Computed values

DFT (PBEsol) run on orthorhombic W-Re compound WRe (No. 65) finished: computed bandgap energy = 0.00 eV
MS2 run on cubic strontium niobium gold oxide Sr2NbAuO6 (No. 225) finished: computed bandgap energy = 0.00 eV
HSE06@PBE run on monoclinic YTaO4 (yttrium tantalate) (No. 4), -0.5% biaxial strain in the (010) plane finished: computed bandgap energy = 5.00 eV; vs measured: unstrained YTaO4 (phase not stated): optical gap = 5.0 eV (luminescence excitation spectrum)
DFT (PBEsol) run on monoclinic In4AlGa3P6As2 (No. 6), -2.4% biaxial strain in the (001) plane, other dimensions held finished: computed bandgap energy = 0.32 eV
DFT (PBEsol) run on orthorhombic Ga2PAs (No. 31), on the lattice of In2PAs finished: computed bandgap energy = 0.00 eV; vs measured: unstrained GaP0.5As0.5 (alloy, F-43m): band gap = 2.05 eV
vdW-DF run on monoclinic magnesium zinc tin oxide MgZnSn2O6 (No. 6) finished: computed bandgap energy = 0.58 eV
DFT (PBEsol) run on rhombohedral lithium tin carbide Li2Sn2C3 (No. 160), +1.6% biaxial strain in the (0001) plane, other dimensions held finished: computed bandgap energy = 0.00 eV
GW (G₀W₀@PBE) run on LaCuOSe (P4/nmm), +3% biaxial strain in the (001) plane finished: computed bandgap energy = 2.33 eV; vs measured: unstrained LaCuOSe (P4/nmm): band gap = 2.8 eV (direct)
GW (G₀W₀@PBE) run on TiO2 (P42/nmc), on the lattice of HfO2 finished: computed bandgap energy = 2.92 eV; vs measured: unstrained TiO2 (phase not stated): band gap = 3.2 eV
r2SCAN meta-GGA run on rhombohedral cadmium mercury sulfide CdHg4S5 (No. 160), -2.4% biaxial strain in the (0001) plane (remark: doubtful: so small a gap may close between the k-points) finished: computed bandgap energy = 0.06 eV
vdW-DF-C09 run on orthorhombic Au-In compound AuIn (No. 74) finished: computed bandgap energy = 0.00 eV; vs measured: AuIn (phase not stated): band gap = 0 eV (a metal, no gap)
HSE06@PBE run on monoclinic MgZnGe2O4 (No. 8) finished: computed bandgap energy = 1.85 eV